Computed values

AlOCl (aluminum oxychloride), neutral vacancy on the Cl sublattice in a sheet, calculated in a cell of 24 atoms / r²SCAN / M_tot per cell: 1 μB / largest on-site spin moment: 0.138 μB
monoclinic AlGaMg3N4 [Cc], neutral vacancy on the Mg sublattice (site 1 of 3), calculated in a cell of 36 atoms / GGA-PBEsol (remark: doubtful: the moment doesn't fit the electron count, so bands are partly filled on this k-mesh) / M_tot per cell: 0.740 μB / largest on-site spin moment: 0.095 μB
epsilon-iron monosilicide, substitutional Ge impurity at the Fe site, substituted fraction x = 1/16 / DFT-LDA / M_tot per cell: 2 μB / largest on-site spin moment: 0.465 μB
wurtzite-stannite CdCu2S4Si, substitutional Na impurity at the Cd site, substituted fraction x = 1/4 / r²SCAN (remark: doubtful: the moment doesn't fit the electron count, so bands are partly filled on this k-mesh) / M_tot per cell: 0.623 μB / largest on-site spin moment: 0.053 μB
tetragonal CrGaPd14 [P4/mmm], neutral B interstitial defect, calculated in a cell of 32 atoms / GGA-PBEsol (remark: doubtful) / M_tot per cell: 5.305 μB
trigonal BaBeHP [P3m1], substitutional Cu impurity at the Be site, substituted fraction x = 1/9 / HSE (remark: doubtful) / M_tot per cell: 1 μB / largest on-site spin moment: 0.243 μB
In2Al4As3Sb3 [P3m1], neutral In vacancy (next to 4 As), 48-atom cell / EV93 (remark: doubtful: the moment doesn't fit the electron count, so bands are partly filled on this k-mesh) / M_tot per cell: 1.226 μB / largest on-site spin moment: 0.285 μB
tetragonal N2NaTa [I-42d], neutral vacancy on the Na sublattice, calculated in a cell of 32 atoms / r²SCAN / M_tot per cell: 1 μB / largest on-site spin moment: 0.142 μB
Fe3Co4Pd3 [P3m1], Cu substituting for Pd (site 3 of 3), 11.1% Cu / BEEF-vdW (remark: doubtful: differences from other cells or methods may come from unequal k-meshes, smearings or other settings) / M_tot per cell: 47.04 μB
KNaAl2Si2 [P4mm], neutral Al vacancy, 48-atom cell / r²SCAN (remark: doubtful: the moment doesn't fit the electron count, so bands are partly filled on this k-mesh) / M_tot per cell: 0.505 μB / largest on-site spin moment: 0.052 μB
cubic In2Ge2O7 (indium germanate) [Fd-3m], substitutional Li impurity at the Ge site, substituted fraction x = 1/8 / GGA-PBEsol / M_tot per cell: 3 μB / largest on-site spin moment: 0.288 μB
rhombohedral Cd2SSe4Zn3 [R3m], neutral vacancy on the Cd sublattice (next to 4 Se), calculated in a cell of 30 atoms / r²SCAN (remark: doubtful: the moment doesn't fit the electron count, so bands are partly filled on this k-mesh) / M_tot per cell: 0.838 μB / largest on-site spin moment: 0.109 μB
hexagonal Li2Sb [P-62c], substitutional Ga impurity at the Sb site (11-fold site), substituted fraction x = 1/12 / r2SCANh (remark: doubtful: the moment doesn't fit the electron count, so bands are partly filled on this k-mesh) / M_tot per cell: 1.5 μB / largest on-site spin moment: 0.379 μB
orthorhombic Al4O7V [Cmcm], substitutional Nb impurity at the vanadium site, substituted fraction x = 1/4 / r2SCAN+D3(BJ) / M_tot per cell: 6 μB / largest on-site spin moment: 2.408 μB
erbium stannate pyrochlore, substitutional N impurity at the O site (next to 4 Er), substituted fraction x = 1/28 / AK13 / M_tot per cell: 25 μB / largest on-site spin moment: 2.894 μB
monoclinic Cs2Sb2Sn [C2/c], neutral vacancy on the Sb sublattice, calculated in a cell of 30 atoms / r2SCAN+D3(BJ) / M_tot per cell: 1 μB / largest on-site spin moment: 0.147 μB
hexagonal FrLuS2 [P63/mmc], substitutional Ca impurity at the Lu site, substituted fraction x = 1/8 / r²SCAN (remark: doubtful) / M_tot per cell: 0.333 μB / largest on-site spin moment: 0.021 μB
rhombohedral Sr3V2O8 (strontium orthovanadate) [R-3m], substitutional Br impurity at the O site (2-fold site), substituted fraction x = 1/16 / EV93 / M_tot per cell: 1.002 μB / largest on-site spin moment: 0.895 μB
Ba3SrNb2O9 [P-3m1], H substituting for O (6-fold site), 1 in 18 / HSE (remark: doubtful) / M_tot per cell: 0.500 μB / largest on-site spin moment: 0.178 μB
tetragonal H4PtSr2 [I4/mmm], substitutional Rh impurity at the Pt site, substituted fraction x = 1/5 / GGA-PBEsol / M_tot per cell: 1 μB
Zr3TiO8 [I-42m], neutral Zr vacancy (8-fold site), 24-atom cell / r²SCAN / M_tot per cell: 4 μB / largest on-site spin moment: 0.637 μB
triclinic Ga2SeTe [P-1], substitutional Cd impurity at the Ga site (site 3 of 4), substituted fraction x = 1/16 / vdW-DF-cx (remark: doubtful) / M_tot per cell: 0.000 μB / largest on-site spin moment: 0.000 μB
trigonal CdHgMg2Te4 [P3m1], substitutional Ga impurity at the Hg site, substituted fraction x = 1/4 / GGA-PBEsol (remark: doubtful: the moment doesn't fit the electron count, so bands are partly filled on this k-mesh) / M_tot per cell: 0.601 μB / largest on-site spin moment: 0.112 μB
CaGe2O5 [Pbam], P substituting for O (site 4 of 4), 1 in 20 / r2SCAN+rVV10 / M_tot per cell: 1 μB / largest on-site spin moment: 0.424 μB